[DFT-r2SCAN] non-crystalline In–Ga–Zn oxide with [In]:[Ga]:[Zn] = 1:4:1, Ga atom (bonded to 4 O; 3.13 Å from the defect) at an O vacancy (charge 0; the missing O was bonded to 1 In and 2 Ga; nearest metals Ga at 1.3 Å, Ga at 1.7 Å, In at 2.5 Å, Ga at 3.1 Å and Ga at 3.4 Å) (remark: such values missed their lab check; a learned potential made the glass): ⁷¹Ga quadrupole coupling C_Q (eQV_zz/h) = -14.3 MHz, EFG tensor asymmetry = 0.13